Q: What does r2SCAN and r2SCAN+rVV10 give for Ga3AsTe2Se in Cm, #8?
A: The highest infrared-active longitudinal optical mode frequency is 290 1/cm.